First-principles data

Formula & Theory & Result \\
\hline
H–Si–Si(O)(O)–OCH3 dimers at −0.5% strain & r2SCAN ΔSCF with a full core hole & shift of the oxygen 1s core level 0.35 eV; Si 2p core-level shift of the left atom 0.50 eV \\
O-bridged dimer H$_{3}$C–Si–O–Si(O)(O)–NH$_{2}$ (strain ε = +0.5%) & VASP (PBE, initial state) & shift of the oxygen 1s core level -0.42 eV; Si 2p core-level shift of the right atom 1.41 eV \\
surface of H$_{3}$CO–Si(O)(O)–O–Si–CCH dimer units strained to ε = +1% & r2SCAN ΔSCF with a full core hole & shift of the oxygen 1s core level 0.28 eV; Si 2p core-level shift of the right atom 1.44 eV \\
H$_{2}$N–Si(O)–O–Si(NH)–OH surface dimer at a strain of +0.5% & VASP (PBE, half hole) & shift of the oxygen 1s core level 0.62 eV; Si 2p core-level shift of the right atom 1.75 eV \\
+0.5%-strained surface with H$_{3}$CO–Si(O)(O)–Si–NH$_{2}$ dimers & r2SCAN ΔSCF with a full core hole & shift of the oxygen 1s core level 0.34 eV; Si 2p core-level shift of the left atom 2.56 eV \\
H2P–Si(O)(O)–Si–H dimers at +0.5% strain & VASP (PBE, half hole) & shift of the oxygen 1s core level -0.79 eV; Si 2p core-level shift of the left atom 2.32 eV \\
H3CO–Si(O)(O)–NH–Si–OH dimers & VASP (PBE, initial state) & shift of the oxygen 1s core level 0.54 eV; Si 2p core-level shift of the right atom 0.58 eV \\
surface of H$_{3}$C–Si(O)(O)–S–Si–OH dimer units strained to ε = +0.5% & VASP (PBE, initial state) & shift of the oxygen 1s core level 0.04 eV; Si 2p core-level shift of the right atom 0.71 eV \\
H$_{3}$CO–Si–O–Si(NH)–H surface dimer & VASP (PBE, half hole) & shift of the oxygen 1s core level 0.17 eV; Si 2p core-level shift of the right atom 1.27 eV \\
H3CO–Si–O–Si(CH2)–OH dimers at +1.5% strain & Quantum ESPRESSO (PBE, equivalent core) & shift of the oxygen 1s core level 0.20 eV; Si 2p core-level shift of the left atom 1.79 eV; Si 2p core-level shift of the right atom 1.73 eV \\
H–Si–Si–OH surface dimer under +1.5% strain & Quantum ESPRESSO (PBE, equivalent core) & shift of the oxygen 1s core level -0.12 eV; Si 2p core-level shift of the left atom 0.10 eV \\
surface of H$_{2}$N–Si–O–Si(O)(O)–H dimers (strain ε = +1%) & r2SCAN ΔSCF with a full core hole & shift of the oxygen 1s core level -0.25 eV; Si 2p core-level shift of the right atom 3.10 eV \\
F–Si(O)(O)–O–Si(O)–CH3 dimers at +1% strain & r2SCAN ΔSCF with a full core hole & shift of the oxygen 1s core level 0.03 eV; Si 2p core-level shift of the right atom 1.75 eV \\
HO–Si(O)(O)–Si–SH dimers & Quantum ESPRESSO (PBE, equivalent core) & shift of the oxygen 1s core level 0.67 eV; Si 2p core-level shift of the left atom 2.92 eV; Si 2p core-level shift of the right atom 0.69 eV \\
surface composed of H$_{2}$P–Si–S–Si–OH dimers & Quantum ESPRESSO (PBE, equivalent core) & shift of the oxygen 1s core level -0.37 eV; Si 2p core-level shift of the left atom 0.63 eV; Si 2p core-level shift of the right atom 1.18 eV \\